Computed values

B2GP-PLYP-D3(BJ)//ωB97X-D3(BJ) run on dipolar dissociation (DD) channel e⁻ + Co(CO)(NO)(OH2) → [NO]⁻ + [Co(CO)(OH2)]⁺ + e⁻ (gas phase) (remark: not checked against measurements) finished: thermochemical threshold energy at 0 K = 7.07 eV
ωB97M-V//ωB97X-D3(BJ) run on dissociative (e,2e) reaction of gas-phase RuO2(OH) leading to neutral RuO(OH) and the O⁺ ion (remark: not checked against measurements; a ground state's spin is unsure) finished: thermochemical threshold energy at 0 K = 18.16 eV
PBE0-D3(BJ)//ωB97X-D3(BJ) run on the gas-phase dissociative electron attachment e⁻ + SiCl2(NCO) → SiCl(NCO) + Cl⁻ (remark: not checked against measurements) finished: thermochemical threshold energy at 0 K = -0.48 eV
CCSD(T)//ωB97X-D3(BJ) run on loss of O⁻ from TeOCl on gas-phase electron attachment to leave neutral TeCl (remark: not checked against measurements) finished: thermochemical threshold energy at 0 K = 2.24 eV